First-principles data

Formula; System; Method; Remark; Result
Si(001)-(2×1):H surface, apart from the reacting sites; reaction BH3(g) → BH2* + H* (dissociative adsorption) at the two atoms of one dimer (bare Si and bare Si), 2.36 nm² cell; HSE06-D3(BJ)//r2SCAN+rVV10 with a ωB97M-V cluster correction; "r2SCAN+rVV10 missed its lab check on barriers; a higher saddle may lie on the way; the saddle covers only a later part of the step"; "energy barrier measured from the start of the path 0.00 eV; transition-state energy relative to the separated reactants -2.12 eV; reverse barrier 0.09 eV"
α-cristobalite SiO2(101) with 4.9 single silanols per nm²; etch step (*O)3Si(NH2) + HF(g) + H2O(g) → (*O)3SiF + H2O(g) + NH3(g) (HF replacing NH2, with H2O as the proton's relay), 1.63 nm² cell; RPBE//r2SCAN+rVV10; r2SCAN+rVV10 missed its lab check on barriers; "intrinsic activation barrier (referenced to the adsorbed reactants) 0.84 eV; transition-state energy relative to the separated reactants -0.05 eV; reverse barrier from the adsorbed products 1.48 eV; overall activation energy (maximum energy rise from any state to any later state, desorption included) 0.84 eV"